compound & case & method & remark & result \\
\hline
amorphous InGaZnO4 cooled from the melt at 3 K/ps & Ga atom (with a share of the trapped electrons; neighbours O at 1.88, 1.89 and 1.92 Å; nearest metal Ga at 2.60 Å; 1.68 Å from the defect) at an O vacancy holding one H (charge -1; as H on metal; the missing O was bonded to 1 In, 1 Ga and 2 Zn; nearest metals Ga at 1.2 Å, Ga at 1.7 Å, Ga at 2.8 Å, Zn at 3.0 Å and In at 3.3 Å) & LAK on r2SCAN geometries & such values missed their lab check; a learned potential made the glass; it may ionize in a larger cell; metals trap two of the electrons, and in HSE06 such forms are almost never as stable as charge +1 & ⁷¹Ga quadrupole coupling constant (C_Q) -21.1 MHz; asymmetry η_Q of the quadrupole coupling tensor 0.48 \\
a-In–Ga–Zn–O with cation ratio In:Ga:Zn = 2:1:1 & Ga atom (with a share of the trapped electrons; neighbours O at 1.84, 1.87 and 1.93 Å; nearest metal In at 2.81 Å; 1.62 Å from the defect) at an O vacancy (charge 0; the missing O was bonded to 2 In and 1 Ga; nearest metals Ga at 1.6 Å, In at 1.9 Å, In at 2.6 Å, Zn at 2.7 Å and Zn at 2.9 Å) & DFT-r2SCAN & such values missed their lab check; a learned potential made the glass & ⁷¹Ga quadrupole coupling constant (C_Q) 13.7 MHz; asymmetry η_Q of the quadrupole coupling tensor 0.85 \\
a-In–Ga–Zn–O with cation ratio In:Ga:Zn = 1:3:2 & Ga atom (bonded to 5 O; 2.85 Å from the defect) at an O vacancy holding one H (charge -1; as H on metal; the missing O was bonded to 3 Ga and 1 Zn; nearest metals Ga at 2.0 Å, Ga at 2.2 Å, Ga at 2.4 Å, Zn at 2.4 Å and Ga at 3.0 Å) & LAK on r2SCAN geometries & such values missed their lab check; a learned potential made the glass; it may ionize in a larger cell; metals trap two of the electrons, and in HSE06 such forms are almost never as stable as charge +1; includes a lasting rearrangement of the glass; the sign means little, as η is near 1 & ⁷¹Ga quadrupole coupling constant (C_Q) 15.3 MHz \\
a-In–Ga–Zn–O with cation ratio In:Ga:Zn = 3:1:2 & Ga atom (bonded to 4 O; to 5 O without the defect; 2.21 Å from the defect) at an O vacancy (charge 0; the missing O was bonded to 1 In, 2 Ga and 1 Zn; nearest metals In at 1.7 Å, Ga at 2.0 Å, Zn at 2.1 Å, Ga at 2.2 Å and In at 3.7 Å) & DFT-r2SCAN & such values missed their lab check; a learned potential made the glass; it may ionize in a larger cell; the sign means little, as η is near 1 & ⁷¹Ga quadrupole coupling constant (C_Q) -19.1 MHz; asymmetry η_Q of the quadrupole coupling tensor 0.94 \\
am-Ga2O3 & Ga atom (bonded to 4 O at 1.87 to 1.91 Å), non-defective cell, melt-quench realization 3 & r2SCAN with semicore states & such values missed their lab check; a learned potential made the glass & ⁷¹Ga quadrupole coupling constant (C_Q) 14.1 MHz \\
a-In–Ga–Zn–O with cation ratio In:Ga:Zn = 2:3:1 & Ga atom (with a share of the trapped electrons; neighbours O at 1.94, 2.01 and 2.05 Å; nearest metal In at 2.68 Å; 1.8 Å from the defect) at an O vacancy holding one H (charge -1; as H on metal; the missing O was bonded to 1 In and 2 Ga; nearest metals Ga at 1.8 Å, Ga at 1.8 Å, In at 2.1 Å, Ga at 3.6 Å and Ga at 3.6 Å) & DFT-r2SCAN & such values missed their lab check; a learned potential made the glass; it may ionize in a larger cell; metals trap two of the electrons, and in HSE06 such forms are almost never as stable as charge +1 & ⁷¹Ga quadrupole coupling constant (C_Q) -28.0 MHz; asymmetry η_Q of the quadrupole coupling tensor 0.48 \\
a-In–Ga–Zn–O with cation ratio In:Ga:Zn = 2:1:2 & Ga atom (bonded to 4 O; 3.78 Å from the defect) at an O vacancy holding two H (charge 0; as two H on metals; the missing O was bonded to 2 In, 1 Ga and 1 Zn; nearest metals Zn at 1.9 Å, In at 2.2 Å, Ga at 2.3 Å, In at 2.6 Å and Zn at 3.1 Å) & DFT-r2SCAN & such values missed their lab check; a learned potential made the glass; includes a lasting rearrangement of the glass; the sign means little, as η is near 1 & ⁷¹Ga quadrupole coupling constant (C_Q) 9.6 MHz; asymmetry η_Q of the quadrupole coupling tensor 0.93 \\
a-In–Ga–Zn–O with cation ratio In:Ga:Zn = 1:2:1 & Ga atom (bonded to 4 O; 3.57 Å from the defect) at interstitial H (charge -1; as a hydroxyl; nearest metals Ga at 2.5 Å, Ga at 2.6 Å, Zn at 2.6 Å, In at 2.8 Å and Ga at 2.8 Å) & DFT-r2SCAN & such values missed their lab check; a learned potential made the glass; it may ionize in a larger cell; metals trap two of the electrons, and in HSE06 such forms are almost never as stable as charge +1; the sign means little, as η is near 1 & ⁷¹Ga quadrupole coupling constant (C_Q) 14.6 MHz; asymmetry η_Q of the quadrupole coupling tensor 0.94 \\
amorphous InGaO_x (In/Ga = 2/1) & Ga atom (bonded to 4 O; 3.29 Å from the defect) at interstitial H (charge -1; as H on metal; nearest metals Ga at 1.8 Å, In at 1.8 Å, In at 2.9 Å, Ga at 3.0 Å and Ga at 3.3 Å) & LAK on r2SCAN geometries & such values missed their lab check; a learned potential made the glass; usually not the lowest form at this charge & ⁷¹Ga quadrupole coupling constant (C_Q) 22.4 MHz \\
amorphous GaZnO_x (Ga/Zn = 2/1) & Ga atom (bonded to 4 O; 3.55 Å from the defect) (the higher in coupling of 2 such) at an O vacancy holding two H (charge +2; as one H on metal and a hydroxyl; the missing O was bonded to 3 Ga; nearest metals Ga at 1.6 Å, Ga at 2.0 Å, Ga at 2.3 Å, Zn at 3.1 Å and Ga at 3.2 Å) & LAK on r2SCAN geometries & such values missed their lab check; a learned potential made the glass & ⁷¹Ga quadrupole coupling constant (C_Q) 20.0 MHz \\
a-In–Ga–Zn–O with cation ratio In:Ga:Zn = 3:2:1 & Ga atom (bonded to 4 O at 1.79 to 1.90 Å) (the lower in coupling of 2 such), non-defective cell, melt-quench realization 1 & DFT-r2SCAN & such values missed their lab check; a learned potential made the glass & ⁷¹Ga quadrupole coupling constant (C_Q) -19.2 MHz; asymmetry η_Q of the quadrupole coupling tensor 0.79 \\
amorphous In-Ga-Zn oxide (In:Ga:Zn = 4:2:3) & Ga atom (bonded to 4 O; 2.54 Å from the defect) at interstitial H (charge -1; as H on metal; nearest metals In at 1.8 Å, In at 2.1 Å, Zn at 2.5 Å, Ga at 2.5 Å and Zn at 3.2 Å) & HSE06 on r2SCAN geometries & such values missed their lab check; a learned potential made the glass; usually not the lowest form at this charge & ⁷¹Ga quadrupole coupling constant (C_Q) 24.8 MHz \\